First-principles data

When the reaction O-H* + Ru(EtCp)2 → O-Ru(EtCp)* + EtCpH (Ru(EtCp)2 = bis(ethylcyclopentadienyl)ruthenium) at a full inhibitor layer of 3-hexyne (bound by hexyne + H* → C6H11*; 2.5 per nm²), less one molecule per cell, on amorphous HfO2 with 6.7 OH per nm² (1.19 nm² cell, gas at 10 Pa) is calculated with transition-state theory on HSE06-D3(BJ)//r²SCAN+rVV10 (remark: not checked against measurements; crowded by its periodic images; from a constrained structure, not a true saddle; one patch of a glass that a learned potential made; with estimated vibrations), the Arrhenius activation energy for reaction from the adsorbed state (250 °C) is 2.64 eV and the log10[k(250 °C)/s⁻¹] for the adsorbed precursor state reacting is -12.9.
We ran transition-state theory on r²SCAN+rVV10 on the reaction N-H* + HfCp(NMe2)3 → N-Hf(C5H5)(NMe2)2* + HNMe2 (HfCp(NMe2)3 = (cyclopentadienyl)tris(dimethylamido)hafnium) at a full inhibitor layer of butanoic acid (bound by nPrCOOH + NH2* → C4H7O2* + NH3; 4.3 per nm²) on amorphous Si3N4 with surface densities of 4.3 NH2 and 4.3 NH per nm² (1.16 nm² cell, gas at 10 Pa) (remark: not checked against measurements; from a constrained structure, not a true saddle; its edge-sharing tetrahedra may be unusually reactive; one patch of a glass that a learned potential made; the slab has a lower form; with estimated vibrations) and found that its Arrhenius activation energy for reaction from the adsorbed state (250 °C) is 5.46 eV, its base-10 logarithm of the Arrhenius A factor for reaction from the adsorbed precursor state in s⁻¹ at 250 °C is 11.0, its log10[k(250 °C)/s⁻¹] for the adsorbed precursor state reacting is -41.7 and its log10 of the fraction of impinging molecules that react at 250 °C is -53.4.
We ran transition-state theory on optB88-vdW//r²SCAN+rVV10 on the reaction O-H* + MoO2Br2 → O-MoO2Br* + HBr at a full inhibitor layer of (dimethylamino)trimethylsilane (bound by SiMe3(NMe2) + H* → SiC3H9* + C2H7N; 2.7 per nm²), less one molecule per cell, on amorphous Al2O3 with 7.2×10¹⁴ OH/cm² (1.11 nm² cell, gas at 10 Pa) (remark: not checked against measurements; one patch of a glass that a learned potential made; the slab has a lower form; with estimated vibrations) and found that its Arrhenius activation energy for reaction from the adsorbed state (400 °C) is 0.63 eV, its log10[k(400 °C)/s⁻¹] for the adsorbed precursor state reacting is 8.5, its log10 of the reverse rate constant in s⁻¹ at 400 °C is 12.0, its Arrhenius activation energy for desorption of the gaseous product at 400 °C is 0.37 eV, its log10 of the rate coefficient for desorption of the gaseous product in s⁻¹ at 400 °C is 12.0 and its log10 of the fraction of impinging molecules that react at 400 °C is 0.0.
We ran transition-state theory on ωB97M-V//r²SCAN+rVV10 on the reaction OH* + HCOOH → O2CH* + H2O on methylated amorphous SiO2 with 2.8 Si-CH3/nm² and 1.4 OH/nm² (model of SiOCH) (1.45 nm² cell, gas at 10 Pa) (remark: r2SCAN+rVV10 missed its lab check on sticking probabilities; one patch of a glass that a learned potential made; the saddle covers only part of the step; the slab may have a lower form) and found that its Arrhenius activation energy for reaction from the adsorbed state (250 °C) is 0.96 eV, its log10[k(250 °C)/s⁻¹] for the adsorbed precursor state reacting is 2.1, its log10 of the reverse rate constant in s⁻¹ at 250 °C is 5.3 and its log10 of the fraction of impinging molecules that react at 250 °C is -8.1.
We ran transition-state theory on rev-vdW-DF2//r²SCAN+rVV10 on the reaction AlEt3 → AlEt2* + Et* (AlEt3 = triethylaluminium) at a full inhibitor layer of aniline (bound by aniline → C6H6N* + ½ H2; 2.0 per nm²) on clean tungsten (110) surface (1.48 nm² cell, gas at 10 Pa) (remark: not checked against measurements; with estimated vibrations) and found that its Arrhenius activation energy for reaction from the adsorbed state (250 °C) is 0.49 eV, its log10[k(250 °C)/s⁻¹] for the adsorbed precursor state reacting is 8.4, its log10 of the reverse rate constant in s⁻¹ at 250 °C is 2.9 and its log10 of the fraction of impinging molecules that react at 250 °C is 0.0.
We ran transition-state theory on ωB97M-V//r²SCAN+rVV10 on the reaction Si-H* + GeH4 → Si-GeH3* + H2 on Si(110), with one H on each top Si atom (1.25 nm² cell, gas at 10 Pa) (remark: r2SCAN+rVV10 missed its lab check on sticking probabilities) and found that its Arrhenius activation energy for reaction from the adsorbed state (250 °C) is 2.76 eV, its log10[k(250 °C)/s⁻¹] for the adsorbed precursor state reacting is -14.8 and its log10 of the fraction of impinging molecules that react at 250 °C is -27.6.
We ran transition-state theory on optB88-vdW//r²SCAN+rVV10 on the reaction Ti(NMe2)4 → C8H23N4Ti* + H* (by C-H scission; Ti(NMe2)4 = tetrakis(dimethylamido)titanium) at a full inhibitor layer of butanethiol (bound by BuSH → C4H9S* + ½ H2; 5.7 per nm²), less one molecule per cell, on clean ruthenium (0001) surface (1.57 nm² cell, gas at 10 Pa) (remark: not checked against measurements; an unconfirmed saddle; with estimated vibrations) and found that its Arrhenius activation energy for reaction from the adsorbed state (250 °C) is 2.04 eV, its log10[k(250 °C)/s⁻¹] for the adsorbed precursor state reacting is -11.5 and its log10 of the fraction of impinging molecules that react at 250 °C is -23.2.
When the reaction [C2H3O2]* + Mo(NtBu)2(NMe2)2 → NMe2* + [C2H3O2]Mo(NtBu)2(NMe2)* (Mo(NtBu)2(NMe2)2 = bis(tert-butylimido)bis(dimethylamido)molybdenum) at a full inhibitor layer of acetic acid (bound by AcOH → C2H3O2* + ½ H2; 5.6 per nm²), less one molecule per cell, on clean TiN(100) surface (1.78 nm² cell, gas at 10 Pa) is calculated with transition-state theory on r²SCAN+rVV10 (remark: not checked against measurements; other bonds change too; with estimated vibrations), the Arrhenius activation energy for reaction from the adsorbed state (250 °C) is 2.09 eV, the base-10 logarithm of the Arrhenius A factor for reaction from the adsorbed precursor state in s⁻¹ at 250 °C is 8.6, the log10[k(250 °C)/s⁻¹] for the adsorbed precursor state reacting is -11.5, the log10 of the reverse rate constant in s⁻¹ at 250 °C is 0.8 and the log10(r_fwd / s⁻¹) per site at 250 °C, reverse reaction neglected is -17.3.
We ran transition-state theory on r²SCAN+rVV10 on the reaction RuO4 → RuO3* + O* at a full inhibitor layer of acetylacetone (enol) (bound by Hacac → C5H7O2* + ½ H2; 2.7 per nm²) on clean copper (111) surface (1.48 nm² cell, gas at 10 Pa) (remark: not checked against measurements; the inhibitors move aside, over an unknown barrier; with estimated vibrations) and found that its Arrhenius activation energy for reaction from the adsorbed state (250 °C) is 0.65 eV, its base-10 logarithm of the Arrhenius A factor for reaction from the adsorbed precursor state in s⁻¹ at 250 °C is 13.2, its log10[k(250 °C)/s⁻¹] for the adsorbed precursor state reacting is 6.9, its log10 of the reverse rate constant in s⁻¹ at 250 °C is 11.0 and its log10(r_fwd / s⁻¹) per site at 250 °C, reverse reaction neglected is 4.3.